First-principles data

With r2SCAN meta-GGA, we obtain for VAl5 in P6322 a distance between nearest aluminum atoms of 2.74 Å and a NN V–Al separation of 2.74 Å.